First-principles data

compound; space group; functional; result
Mg3SeS2; Cc; r²SCAN; formation energy -1.59 eV atom⁻¹
Si2TeSe2; Cc; r²SCAN+rVV10; "mass density 3.44 g/cc; decomposition energy (negative if stable) 280 meV atom⁻¹; atomization energy per atom 3.56 eV atom⁻¹"